Simulation summary

Crystal & Space group & System & Theory & Remark & Result \\
\hline
cubic indium phosphide & F-43m, No. 216 & N_P-P_In associate, charge 0, C3v symmetry, local vibrational mode: the highest of 7 found about its light atoms, 2-fold degenerate & r²SCAN & further local modes may be missing & vibrational frequency in the harmonic approximation 589 1/cm; harmonic wavenumber for a supercell of 64 lattice sites with single-k-point sampling 579 1/cm; harmonic LVM frequency (defect nitrogen as ¹⁵N instead of ¹⁴N) 570 1/cm \\
α-quartz SiO2 & P3221 & Ge on Si's site next to interstitial K, charge 0, spin 1/2, about C1 symmetry, nucleus: O with 1 Si at 1.59 Å and 1 Ge at 1.84 Å, 1.84 Å from the atom with the most spin & PBEsol on HSE06 geometries & this charge is never the stable one & ¹⁷O Fermi contact term -126 MHz; anisotropic ¹⁷O hyperfine coupling constant b (A∥ = a + 2b) -27.0 MHz; nuclear quadrupole coupling constant of ¹⁷O -4.13 MHz; N↑ − N↓ in the atom's Voronoi cell 0.172 electrons \\
AlP (F-43m) with Ge on 6.25% of the P sites (1.5×10²¹ cm⁻³) & - & periodic array of neutral dopants, at the undoped r2SCAN lattice, no spin-orbit coupling & TASK on r2SCAN geometries & not checked against measurements; its carriers are neither clearly free nor bound & energy of the lowest split conduction-band-edge level in the doped crystal relative to the undoped edge 0.025 eV; spectral weight (split conduction band edge, lowest level) 33 %; shift of the second-lowest split CBM level upon doping 0.097 eV; unfolded spectral weight of the second-lowest component of the split conduction band minimum 66 % \\
gaseous InMe2(dmp) & - & name: (3-dimethylaminopropyl)dimethylindium (DADI) & binary-encounter-Bethe (BEB) theory on G0W0 levels//ωB97X-D3(BJ) & not checked against measurements & total electron-impact ionization cross section at 70 eV 28.7 Å²; total electron-impact ionization cross section at 100 eV 27.9 Å²; total electron-impact ionization cross section at 200 eV 22.1 Å²; total electron-impact ionization cross section at 500 eV 13.1 Å²; total electron-impact ionization cross section at 1000 eV 7.95 Å² \\